| Crystal | Symmetry | Functional | Result |
|---|---|---|---|
| CsBr$_{4}$Cl | #141 | r2SCAN+rVV10 | modulus of the bromine nuclear quadrupole coupling e²Qq/h 676 MHz; Br NQR frequency ν$_{NQR}$ (highest line) 338 MHz; electric field gradient V$_{zz}$ at Cl -17.6 ×10²¹ V/m²; Cl quadrupolar asymmetry parameter η$_{Q}$ 0.00; modulus of the chlorine nuclear quadrupole coupling e²Qq/h 34.8 MHz; Cl NQR frequency ν$_{NQR}$ (highest line) 17.4 MHz |
| CuTaF$_{6}$ | #87 | r2SCAN meta-GGA | modulus of the tantalum nuclear quadrupole coupling e²Qq/h 48.9 MHz; Ta NQR frequency ν$_{NQR}$ (highest line) 10.5 MHz |
| K$_{6}$HBr$_{3}$Cl$_{2}$ | #12 | r2SCAN+rVV10 | modulus of the chlorine nuclear quadrupole coupling e²Qq/h 1.74 MHz; Cl NQR frequency ν$_{NQR}$ (highest line) 0.871 MHz |
| LaCuSn$_{2}$ | #63 | r2SCAN meta-GGA | modulus of the copper nuclear quadrupole coupling e²Qq/h 3.05 MHz; Cu NQR frequency ν$_{NQR}$ (highest line) 1.55 MHz |
| K$_{4}$OI$_{2}$ | #139 | r2SCAN+rVV10 | modulus of the iodine nuclear quadrupole coupling e²Qq/h 32.3 MHz; I NQR frequency ν$_{NQR}$ (highest line) 9.68 MHz |
| CoPdSb$_{6}$ | #12 | r2SCAN+rVV10 | modulus of the palladium nuclear quadrupole coupling e²Qq/h 29.1 MHz; Pd NQR frequency ν$_{NQR}$ (highest line) 8.20 MHz |
| La$_{6}$ZrO$_{12}$ | #148 | r2SCAN meta-GGA | modulus of the zirconium nuclear quadrupole coupling e²Qq/h 49.1 MHz; Zr NQR frequency ν$_{NQR}$ (highest line) 14.7 MHz |
| RbCaMnCl5 | C2/c | r2SCAN+U+rVV10 | modulus of the calcium nuclear quadrupole coupling e²Qq/h 2.85 MHz; Ca NQR frequency ν$_{NQR}$ (highest line) 0.609 MHz; electric field gradient V$_{zz}$ at Mn 1.84 ×10²¹ V/m²; Mn quadrupolar asymmetry parameter η$_{Q}$ 0.90; modulus of the manganese nuclear quadrupole coupling e²Qq/h 14.7 MHz; Mn NQR frequency ν$_{NQR}$ (highest line) 3.95 MHz |